Computed values

the reaction SiF3N(CH3)2* → N(CH3)2* + SiF3* on Si-terminated Mo5Si3(110) was studied in rev-vdW-DF2 (remark: this method missed its lab check; DFT didn't follow the whole path), where its E_a from the adsorbed reactant equals 0.32 eV and its apparent activation barrier, referenced to the gas-phase reactant equals -0.14 eV.
a perfect crystal of C11b MoSi2 (pulled normal to (112) at 0 K with the lateral lattice held and no shear, in its smallest cell, which allows no slip, tension positive) was studied in GGA-PBEsol, where its normal traction at 0% strain equals 0.2 GPa, its normal traction at 3% strain equals 13.0 GPa, its normal traction at 6% strain equals 22.7 GPa, its normal traction at 9% strain equals 29.7 GPa, its normal traction at 12% strain equals 34.3 GPa and its normal traction at 15% strain equals 36.3 GPa.
Within RPBE on r2SCAN geometries, substitutional yttrium on the titanium site in intermetallic RuTi (Pm-3m) (remark: not checked against measurements) is found to have a solution energy of Y relative to bulk Y and bulk Ti of 1.74 eV.
K on Cd's site in Mg3CdTe4 (P-43m) (an ordered alloy, with the pure elements as reservoirs) was studied in HSE (remark: not converged with the cell's size; a lower state may be missing; not checked against measurements), where its E_f(q = 0, E_F = E_VBM) equals 1.26 eV.
Within HSE06 ΔSCF on r2SCAN+rVV10 geometries, a Cl atom (in Cl2Si; bonded to Si; accepting an H bond from O; Cl-Si 2.19 Å) of the adsorbed product of the step O-H* + O-SiCl3* → (O)2SiCl2* + HCl (earlier: SiCl4 binds at O-H and loses Cl as HCl) on hydroxylated (0001) surface of α-Al2O3 with a bridging OH density of 15.3 nm⁻² (coverage 0.73 per nm²) (remark: not checked against measurements; the product may have lower forms) is found to have a Cl 2p3/2 core-level shift (CLS) from the line of Cl bound to Si in gas-phase SiCl4 of -3.35 eV.
A C atom (in C7H9; bonded to 2 H and 2 C) of the adsorbed product of the step Ru(EtCp)2 → Ru(EtCp)* + EtCp* on Ir(111) with one fcc-bound O atom per four top-layer Ir atoms (2×2 periodicity) (coverage 0.98 per nm²) was studied in RPBE ΔSCF on r2SCAN+rVV10 geometries (remark: its lab check passed, but had no case like this; the product may have lower forms), where its E_B(C 1s) (E_F = 0, calibrated to one experimental line) equals 284.65 eV.
the aqueous Si-N bond scission in Si(OSiH3)(NH2)2-NHSiH3, a silicon oxynitride cluster, by HF in the presence of H3PO4 (3 further explicit waters, etchant at 1 mol/L, its parts already together, associative path) was studied in PBE0-D3(BJ)/SMD//B3LYP-D4 (remark: this method missed its lab check; in ωB97M-V/SMD it lies below a neighboring minimum, so is no barrier from that side), where its ΔG‡(TS2, H transfer) measured from the separated reactants at 25 °C equals -53.1 kJ/mol.
Within HISS, an As-substituted Si dangling-bond site (two Si and one O back-bonds) near the Al2O3/Si(001) interface (0.6 Å into the Si from interface 2, the lower (001) face of Si against Al2O3) (remark: one site in one model; the same calculation in HSE06 missed its lab check) is found to have a (0/-1) charge transition level above the Si VBM of 0.10 eV and a (-1/-2) charge transition level above the Si VBM of 1.30 eV.
Within transition-state theory with Eckart tunneling on r2SCAN-D4//ωB97X-D3(BJ), the gas-phase proton-transfer reaction Ir(OH)2F4 + H2O → Ir(OH)3F3 + HF (remark: the same calculation in ωB97M-V missed its lab check on rates; strong spin-orbit coupling is left out) is found to have a log10 of the high-pressure-limit rate constant (cm³ molecule⁻¹ s⁻¹) at 100 °C of -36.2, a log10 of the high-pressure-limit rate constant (cm³ molecule⁻¹ s⁻¹) at 200 °C of -31.2, a log10 of the high-pressure-limit rate constant (cm³ molecule⁻¹ s⁻¹) at 300 °C of -27.9 and a log10 of the high-pressure-limit rate constant (cm³ molecule⁻¹ s⁻¹) at 400 °C of -25.6.
A Zn atom (neighbours O at 1.92, 1.93 and 1.94 Å; H at 1.64 Å; nearest metal In at 2.92 Å; 1.64 Å from the defect) at an O vacancy holding one H (charge +1; as H on metal; the missing O was bonded to 2 In and 1 Zn; nearest metals Zn at 1.8 Å, In at 2.0 Å, In at 2.3 Å, In at 3.2 Å and Zn at 3.5 Å) in In-Zn-O in the amorphous phase (In:Zn at. ratio 1:2) was studied in HSE06 ΔSCF on r2SCAN geometries (remark: not checked against measurements; a learned potential made the glass; without the cell's charged background, about 0.2 eV higher per unit of positive charge), where its Zn 2p XPS binding energy shift vs. the mean over Zn atoms in the defect-free film equals 0.30 eV.
Within r²SCAN, an In atom (bonded to 6 O; 2.64 Å from the defect) at interstitial H (charge +1; as a hydroxyl; nearest metals Ga at 2.5 Å, In at 2.6 Å, In at 2.8 Å, In at 3.1 Å and In at 3.3 Å) in a-InGaZnO (In:Ga:Zn = 3:2:1) (remark: such values missed their lab check, which had only other elements; a learned potential made the glass) is found to have a nuclear quadrupole interaction constant C_Q(¹¹⁵In) of -61 MHz and a quadrupolar asymmetry of 0.66.
Substitutional fluorine on the oxygen site paired with substitutional strontium on the hafnium site in hafnium zirconium oxide (HfZrO4) (Pc) (polar orthorhombic phase, Hf and Zr in alternate (001) planes, charge 0, spin 1/2, on the O site with 2 Hf and 1 Zr at a mean 2.11 Å, about C1 symmetry, nucleus: O with 2 Hf at 2.05 to 2.13 Å and 1 Zr at 2.17 Å, 2.71 Å from the atom with the most spin) was studied in PBEsol on HSE06 geometries (remark: this charge is never the stable one; the defect's images may have set the spin's place), where its ¹⁷O A_iso equals -4.21 MHz, its A_dip(¹⁷O) (A∥ = A_iso + 2A_dip) equals -8.98 MHz, its quadrupolar coupling constant χ of oxygen-17 equals 0.73 MHz and its spin density integrated over the atom's Voronoi cell equals 0.057 electrons.
the first transition state in the aqueous cleavage of the Si-Si bond of SiHF-Si on an edge of a ten-atom cage cut from silicon and capped with H, as on a (100) face (a cluster model of silicon) by acid hydrolysis with H3O⁺ (3 further explicit waters, etchant at 1 mol/L, associative path; at this point: Si-O forms and 2 H transfers) was studied in ωB97M-V/SMD//B3LYP-D4, where its Si-Si WBO (bond to leaving group) equals 0.86, its IAO partial charge of the central Si equals 0.88 e, its IAO atomic charge on the departing Si atom equals -0.07 e and its forming-bond Si–O Wiberg index equals 0.40.
the first intermediate in the aqueous acid hydrolysis of the Si-N bond of Si(NH2)2(OH)-NHSiH3 (a cluster model of silicon nitride) with H3O⁺ (6 further explicit waters, etchant at 1 mol/L, associative path; at this point: adduct) was studied in ωB97M-V/SMD//B3LYP-D4, where its bond order (Wiberg) of the Si–N linkage to the departing fragment equals 0.78, its IAO partial charge of the central Si equals 1.76 e and its IAO atomic charge on the departing N atom equals -1.18 e.
Within ωB97M-V/SMD//B3LYP-D4, the aqueous HF + HCl etch step that breaks the Si-Ge bond of the SiGe model cluster Si(GeH3)(OH)2-GeH3 (3 further explicit waters, etchant at 1 mol/L, its parts already together, associative path) (remark: this method missed its lab check; ωB97M-V's barriers for Ge and SiGe are far above those from measured etch rates) is found to have a thermal correction to ΔH‡ at 25 °C (ZPE not included) of -2.5 kJ/mol.
the product complex of the gas-phase protolysis Rh(EtCp)(chd) + HCl → Rh(chd)Cl + EtCpH (singlet; EtCpH: 1-ethylcyclopentadiene, chd: 1,3-cyclohexadiene) was studied in PW6B95-D3(BJ)//ωB97X-D3(BJ) (remark: not checked against measurements), where its relative enthalpy at 298 K (vs. separated reactants) equals -12.4 kJ/mol.
Within rev-vdW-DF2, the reaction Ru(acac)2(CO)2* → Ru(acac)2(CO)* + CO* on Ru(0001) precovered with 13.2 Al per nm² (1.59 nm² cell, acac: acetylacetonate) (remark: this method missed its lab check on clean surfaces' barriers; the barrier may be far too high, as the path may not begin at the reactant's lowest pose; the surface itself rearranges; the search may have missed a lower arrangement of the layer; it binds differently on the clean surface) is found to have a transition-state energy relative to that on the clean surface, both referenced to the gas phase of 0.90 eV.
Within PBEsol (partly with r2SCAN force constants) + T-matrix and Boltzmann transport, substitutional hydrogen on the phosphorus site in zincblende BP (F-43m) (charge -1, 1 unpaired electron, H relaxed off the site, no free-carrier scattering, 1e20 defects/cm³) (remark: the same calculation in r2SCAN missed its lab check on dopants that give free carriers; leaves out scattering by the defect's spin or reorientation; from a small supercell, whose images affect the defect strongly) is found to have a lattice thermal conductivity κ_L at room temperature in the mass-only approximation for defect scattering of 336 W m-1 K-1 and a phonon thermal conductivity at room temperature with defect-induced force-constant changes but no mass difference of 114 W m-1 K-1.
An ordered monolayer of the phosphonic acid C12H27O3P (R-PO(OH)2 → RPO3H* + ½ H2, R = dodecyl) on bare Cu(110) (3.19 molecules per nm², 2 per cell) was studied in r2SCAN+rVV10 on rev-vdW-DF2 geometries (remark: this kind of calculation missed its lab check; such changes were mostly too negative; a thicker slab binds a little more weakly), where its work function shift ΔΦ on coating equals -1.12 eV.
Within r2SCAN with HSE06 band edges, substitutional barium on the aluminum site in zincblende AlP (in the growth that favours it most, with chemical potentials relative to the elements of -2.41 eV for Ba and -1.19 eV for Al) (remark: not converged with the cell's size; an unsure finite-size correction; not checked against measurements) is found to have an E_f(q = +3, E_F = E_VBM) of 3.06 eV.
Within HSE06-D3(BJ)//r2SCAN+rVV10, the etch step (*O)2SiF2 + ClF3(g) → (*O)SiF3 + *OClF2 (ClF3 breaking the Si-O back bond) on hydroxylated α-quartz SiO2(0001) (9.7 geminal silanols/nm²) (1.44 nm² cell) is found to have a computed pre-reaction bandgap of the thin slab with surface states of 7.41 eV, an E_HOMO − E_vac of the slab before reaction of -9.10 eV, an E_LUMO (slab, before reaction, vs. vacuum) of -1.69 eV and a computed thin-slab band gap including surface states with the products adsorbed of 4.71 eV.
Within RPBE-D3//r2SCAN+rVV10, trisilylamine adsorbed on chlorinated rutile TiO2(110), with 2.6 terminal Cl and 2.6 bridging Cl per nm² (coverage 0.87 per nm², reacted: split into Si2NH7 (unbound) and SiH2Cl (with Cl from the surface, on O), 1 Si-N and 1 Si-H bonds opened and 1 N-H bond formed) (remark: not checked against measurements; electrons probably enter the slab's conduction band, so it's sensitive to the cell and method; depends on the slab's thickness; other products may be lower) is found to have a reactive chemisorption energy, gas-phase reference (negative = exothermic) of -1.99 eV.
Within r²SCAN, substitutional Pt on the Ta site in amorphous Ir45Ta55 (mean over sites) (remark: this method missed its lab check; a learned potential made the glass; only 2 sites gave a value; sites were chosen for an easy hop of the host's atom) is found to have a ΔQ relative to Ta self-diffusion (ΔE_m − E_b, vacancy mechanism, E_b > 0 for attraction) of 0.31 eV.
Within HSE, C on O's site next to Sn on Ga's site in beta-Ga2O3 (C2/m) (charge 0, spin 1/2, on the Ga site with 6 O at a mean 2.00 Å and the O site with 3 Ga at a mean 1.87 Å, about Cs symmetry, nucleus: O with 4 Ga at 1.89 to 2.09 Å, 2.98 Å from the atom with the most spin, mean of 2 alike) (remark: this charge is never the stable one) is found to have a ¹⁷O A_iso of -4.34 MHz, an A_dip(¹⁷O) (A∥ = A_iso + 2A_dip) of -1.40 MHz, a quadrupolar coupling constant χ of oxygen-17 of -1.64 MHz, a η_EFG of 0.46, a spin density integrated over the atom's Voronoi cell of 0.007 electrons and a l = 0 projected spin population in the atom's PAW sphere of 0.001 electrons.
Within HISS, substitutional rhodium on the silicon site in 3C-SiC (F-43m) (net spin 0 μB at charge +1 and 1 μB at charge 0) (remark: the carrier changes its orbital on the way; such barriers missed their lab check, and real ones can be far lower) is found to have an E_b (Marcus), electron capture, q = +1 of 0.19 eV, an E_b,p (classical, CC diagram, q = 0 before capture) of 2.22 eV and a nonradiative hole capture barrier in the Marcus approximation, charge state 0 before capture of 1.76 eV.
An O atom (neighbours Zn at 1.93 Å (which has 5 O), In at 2.06 Å (6 O), In at 2.07 Å (5 O)) in a-InGaZnO (In:Ga:Zn = 4:2:3) (defect-free, quenched sample 5, 1 eV broadening, energy scale calibrated to ZnO's measured peak) was studied in r2SCAN with half a core hole (remark: not checked against measurements; a learned potential made the glass), where its σ_peak (O K-edge absorption, 1st of 3 peaks) equals 0.93 Mb, its cross section at the 2nd of 3 maxima in the O K-edge NEXAFS equals 0.97 Mb and its oxygen K-edge X-ray absorption cross section at peak 3 of 3 equals 0.94 Mb.
An N atom (bonded to 2 C and Sn; one of 2 alike) of intact adsorbed Sn(NMe2)4 on bare GaN (10-10) substrate (coverage 1.01 per nm²) was studied in r2SCAN on r2SCAN+rVV10 geometries, where its N Bader charge (ground state) equals -1.30 e, its Bader atomic charge q(N) in the core-hole final state, hole charge counted equals -1.19 e, its screening electrons gained by the adsorbate with the core hole (Bader count, which overstates charge transfer) equals 0.24 and its full span of initial-state N 1s XPS shifts within the set of like atoms (highest − lowest) equals 0.06 eV.
Substitutional zinc on the barium site in rhombohedral BaTiO3 (R3m) was studied in DD-RSH-CAM (remark: this charge state isn't settled), where its nearest-neighbor Zn-O distance (charge state +4) equals 1.97 Å, its off-center displacement of Zn (charge state +4) equals 0.96 Å, its nearest-neighbor Zn-O distance (charge state +3) equals 2.05 Å, its off-center displacement of Zn (charge state +3) equals 1.10 Å, its nearest-neighbor Zn-O distance (charge state +2) equals 2.02 Å and its off-center displacement of Zn (charge state +2) equals 0.90 Å.
Within HSE, an O vacancy in amorphous In-Ga-Zn oxide (In:Ga:Zn = 2:1:1) (171-atom sample no. 2, Fermi level at the conduction band minimum, against ½O2) (remark: a learned potential made the glass; not checked against measurements) is found to have a ΔE_f of the most stable configuration among the sites, q = +2 of 1.64 eV.
Within LDA on PBEsol geometries, randomly placed Nb atoms on Al sites in NiAl (Pm-3m) (6.1 per 100 lattice sites, or 12% of the Al sites, begun with parallel moments) is found to have a g(E_F), electronic density of states per atom at the Fermi level of 0.50 states/(eV atom).
Within r²SCAN, V_O + 2 H near the m-HfO2(001)/a-SiO2 interface (5.9 Å into the monoclinic HfO2 from interface 1) (remark: one site in one model; one charge is only metastable; its depth differs with its charge; the same calculation in HSE06 missed its lab check) is found to have a thermodynamic transition level ε(-2/-3) referenced to the valence band maximum of monoclinic HfO2 of 4.79 eV.
Within RPBE on rescaled r2SCAN geometries (VASP), scandium on a gold site at a coherent twin boundary (CTB) on (111) in Au (Fm-3m) (remark: not checked against measurements) is found to have a segregation energy at the site closest to the fault plane (negative = bound) of 0.020 eV and a segregation energy at the lowest-energy site near the fault (negative = bound) of -0.008 eV.